Calculated properties

compound	system	theory	remark	result
reaction Al(iPr-amd)* → Al* + iPr-amd* on Al/Cu-terminated θ-CuAl2(101)	iPr-amd: N,N'-diisopropylacetamidinate	RPBE//rev-vdW-DF2	the saddle has no imaginary mode on a rigid slab; the surface itself rearranges	reaction barrier measured from the adsorbed reactant 0.82 eV
interstitial O2 in amorphous InGaZnO_x (In:Ga:Zn = 3:1:2)	void-adjacent site, where it sits as a triplet O2 molecule at charge 0, O–Zn bonds of 2.27 and 2.13 Å	DFT-HSE06	a learned potential made the glass; not checked against measurements, and a related check on crystals missed; one site in one model; includes a lasting rearrangement of the glass	E_CBM - E(-/2-) 0.25 eV
rhombohedral LaAlO3	W_Al center	DD-RSH-CAM	-	dNN(W–O) at q = +3 1.89 Å; off-center displacement of W (charge state +3) 0.00 Å; dNN(W–O) at q = +2 1.88 Å; off-center displacement of W (charge state +2) 0.00 Å; dNN(W–O) at q = +1 1.97 Å; off-center displacement of W (charge state +1) 0.00 Å
hydroxylated m-HfO2(-111) (2.3 terminal OH and 2.3 μ-OH per nm²)	band of the torsion of OH bonded to Hf (mixed with the motion of the slab's own bonds; one mode per cell) at the reacting site before the step O-H* + Si2Cl6 → O-Si(SiCl3)Cl2* + HCl (SiCl3 = trichlorosilyl), simulation cell of 1.3 nm²	DFT-PBEsol	not checked against measurements; less sure, as it couples to atoms that were held; rough, from few k-points	in-plane IR intensity per cell (x + y) 200 km/mol
single indium atom supported on bare m-ZrO2(-111)	-	transition-state theory on PBEsol with r2SCAN+rVV10's prefactor	the same calculation in r2SCAN+rVV10 missed its lab check on barriers	jump rate per path along the easiest diffusion direction at 25 °C 900000 s⁻¹; jump rate per path along the easiest diffusion direction at 100 °C 1.8e+07 s⁻¹; jump rate per path along the easiest diffusion direction at 250 °C 5.2e+08 s⁻¹; jump rate per path along the easiest diffusion direction at 400 °C 3.4e+09 s⁻¹
4H-SiC	(Si_C + Mg_Si) complex, 4H polytype, charge +3, Cs symmetry, local vibrational mode: the 2nd highest of 4, mostly of atoms other than the defect's Si, in a phonon gap	DFT-r2SCAN	its lab check passed, but had no case like this	Δν_harm (¹²C→¹³C, one C at 1.97 Å from defect Si) -11.1 cm^-1
non-crystalline In–Ga–Zn oxide with [In]:[Ga]:[Zn] = 2:1:2	Ga atom (neighbours O at 1.83, 1.87 and 1.88 Å; H at 1.61 Å; nearest metal In at 3.01 Å; 1.61 Å from the defect) at an O vacancy holding one H (charge 0; as H on metal; the missing O was bonded to 2 Ga and 1 Zn; nearest metals Ga at 1.7 Å, Zn at 1.9 Å, Ga at 2.3 Å, Zn at 3.0 Å and In at 3.4 Å)	DFT-r2SCAN	a learned potential made the glass; it may ionize in a larger cell; this form is never the stable one in HSE06	atomic s spin population ρs in the PAW sphere -0.001 electrons; p-orbital spin population in the atom's PAW sphere 0.005 electrons; d contribution to the atomic spin moment inside the PAW sphere 0.007 electrons
the aqueous oxidation of the Si-Ge bond of Si(GeH3)3-GeH3 (a cluster model of SiGe) by ClO⁻	3 further explicit waters, etchant at 1 mol/L, one-step oxidation	ωB97M-V/SMD//B3LYP-D4	this method missed its lab check; only the oxidant's O transfer was searched, and its Cl transfer may be much faster; ωB97M-V's barriers for Ge and SiGe are far above those from measured etch rates	Gibbs energy of activation at 25 °C taken as the largest increase from the reactants or any preceding minimum 74.8 kJ mol⁻¹; log₁₀(k_TST/s⁻¹) per bond (25 °C, [etchant] = 1 M) -0.3; common logarithm of the per-bond second-order rate constant k2 in L mol⁻¹ s⁻¹ (Eyring theory, 25 °C, infinite dilution) -0.3